transition-state theory on r2SCAN+rVV10 predicts that the reaction Hf(NMe2)4 → HfC8H24N4(H)* (in which the surface's O-H bond parts, with what it took from the surface in brackets; Hf(NMe2)4 = tetrakis(dimethylamido)hafnium) at a full inhibitor layer of octylphosphonic acid (bound by OctPO3H2 + OH* → PC8H17O3* + H* + H2O; 5.0 per nm²), less one molecule per cell, on amorphous HfO$_2$ with 6.7 OH/nm² (1.19 nm² cell, gas at 10 Pa) (remark: not checked against measurements; from a constrained structure, not a true saddle; one patch of a glass that a learned potential made; the final products' energy is unknown; the reference layer relaxed to a lower form; with estimated vibrations) has a log10 of the site-normalized net reaction rate in s⁻¹ at 150 °C, with competing channels neglected of -40.3, a log10 of the site-normalized net reaction rate in s⁻¹ at 250 °C, with competing channels neglected of -33.6 and a log10 of the site-normalized net reaction rate in s⁻¹ at 350 °C, with competing channels neglected of -29.0.
rev-vdW-DF2//r2SCAN+rVV10 predicts that the reaction [C8H17S]* + MoO2Cl2 → Cl* + [C8H17S]MoO2Cl* at a full inhibitor layer of 1-octanethiol (bound by OctSH → C8H17S* + ½ H2; 5.6 per nm²), less one molecule per cell, on bare TiN(100) (1.78 nm² cell) (remark: not checked against measurements; in the adsorbed product the ligand only bridges to the surface; other bonds change too; the reference layer relaxed to a lower form) has a reaction energy to the adsorbed products, relative to the separated reactants of -2.11 eV.
transition-state theory on rev-vdW-DF2//r2SCAN+rVV10 gives the reaction AlHMe2 → AlC2H6* + H* (AlHMe2 = hydridodimethylaluminium) on amorphous SiO2 with 4.1 OH per nm² (1.45 nm² cell, gas at 10 Pa) (remark: this method missed its lab check on sticking probabilities; one patch of a glass that a learned potential made; the slab has a lower form; with estimated vibrations) a log10 k$_{fwd}$ (k$_{fwd}$ in s⁻¹, adsorbed reactant) at 250 °C of 1.7.
optB88-vdW//r2SCAN+rVV10 gives the reaction MoF6 → MoF5* + F* at a full inhibitor layer of butanal (bound by butanal → C4H7O* + ½ H2; 4.0 per nm²) on clean tungsten (110) surface (1.48 nm² cell) (remark: not checked against measurements; from a constrained structure, not a true saddle; the top may be a constrained point on the way into the layer) an energy of the transition state with respect to the separated reactants of -0.58 eV and a shift of the transition-state energy by the inhibitor, inhibited less uninhibited surface, each at its best site of 2.12 eV.
r2SCAN+rVV10 predicts that the reaction RuO4 → RuO3* + O* at a full inhibitor layer of benzenethiol (bound by PhSH → C6H5S* + ½ H2; 1.9 per nm²), less one molecule per cell, on clean ruthenium (0001) surface (1.57 nm² cell) (remark: not checked against measurements; from a constrained structure, not a true saddle) has an energy of the transition state with respect to the separated reactants of -5.31 eV and a shift of the transition-state energy by the inhibitor, inhibited less uninhibited surface, each at its best site of -0.05 eV.
r2SCAN+rVV10 predicts that bis(cyclopentadienyl)dimethylhafnium adsorbed on a full inhibitor layer of aniline (bound by aniline → C6H6N* + ½ H2; 5.4 per nm²) on clean copper (111) surface (1.48 nm² cell) has a d$_{min}$(H_molecule–H_inhibitor) of 2.21 angstrom, a Hf height of the precursor above the pristine layer's top heavy atom of 4.3 angstrom and a net molecular charge in the adsorbed state (Bader partitioning) of 0.00 e.